Bi2InO4F (space group C2/m) / SevenNet-l3i5 (machine-learned potential) (remark: without LO-TO splitting) / highest zone-center phonon 489 cm⁻¹